tetragonal YbNi2B2C (ytterbium nickel borocarbide) (space group I4/mmm), (1 0 0) slab, 5.2 Å thick film / HSE06 / work function Φ: 3.8 eV
rhombohedral CaPd4In2Sn (space group R-3m), Ge on the Sn site (Ge_Sn), dopant: Ge, 14.3% / r2SCAN+D3(BJ)-ATM / D(E) averaged from about 0.4 eV below to about 0.4 eV above EF: 0.313 states/eV per atom
(0 1 0) orthorhombic VMo3 surface (space group Immm), 4.4 Å thick film / PET-MAD-S 1.6 (machine-learned potential) / E_surf: 2.9 J/m2
tetragonal RhNiCu2 (space group I-4m2) / PBEsol / a-axis length: 3.634 Å / lattice parameter c: 7.119 Å / ρ: 10.20 g/cc / mean NN distance: 2.543 Å / smallest interatomic separation: 2.543 Å
trigonal Y9In3O2 (space group P-3m1), neutral Y-site vacancy (V_Y) (14-fold site), 28-atom supercell, referenced to the pure elements / vdW-DF-cx (remark: doubtful: it includes the strain energy of another functional's geometry) / defect formation energy: 1.7 eV
RhCo3 (space group P63/mmc), neutral H interstitial, 24-atom cell / r2SCAN / largest displacement of a host atom: 0.043 Å
Hf5In3 (space group Cmmm), neutral B interstitial, 32-atom cell, Hf-rich / HSE06 (remark: doubtful: it includes the strain energy of another functional's geometry) / defect formation energy: -0.7 eV
tetragonal NbPt9Zn2 (space group P4/mmm), Li on the Zn site (Li_Zn), 1/4 substitution / N12 / energy of substitution: 0.4 eV
hexagonal LaRh6Sn4 (space group P-6m2), In on the Sn site (In_Sn) (6-fold site), dopant: In, 25% / r2SCAN / D(E) averaged from about 0.4 eV below to about 0.4 eV above EF: 0.523 states/eV per atom
Rh2Pt (space group P-3m1) / HSE03+SOC / D(E) averaged from about 0.2 eV below to about 0.2 eV above EF: 1.165 states/eV per atom / mean carrier speed at the Fermi energy: 4.733 10⁵ m/s
monoclinic Zr3NbCo8 (space group Cm), neutral Zr-site vacancy (V_Zr) (next to 12 Co and 4 Zr), supercell of 36 atoms / r2SCAN (remark: doubtful: the average over energy may be far from the value at the Fermi level itself, and can even change the other way) / D(E) averaged from about 0.4 eV below to about 0.4 eV above EF: 1.274 states/eV per atom
rhombohedral Ag6TeO6 (silver orthotellurate) (space group R-3), (11-20) slab, 5.1 Å thick film / HSE06 / calculated smallest valence-to-conduction band gap at the same k-point: 1.237 eV
Pd2PtAu7Ag (space group Cm) / PET-OMat-S (machine-learned potential) / volume: 17 Å³/atom
orthorhombic Pb4Sn4Se5STe2 (space group Fmm2) / PBEsol / alloy formation enthalpy from the Pmm2 parent compounds Pb2Sn2S3Te and Pb2Sn2Se3Te: -3.597 meV atom⁻¹
rhombohedral Sc4Pt2NiZn (space group R-3m) / r2SCAN / a-axis length: 4.613 Å / lattice parameter c: 22.59 Å
(1 0 0) tetragonal Ba2Fe2OSe2F2 surface (space group I4/mmm), 6.2 Å thick film / HSE06 / work function Φ: 3.0 eV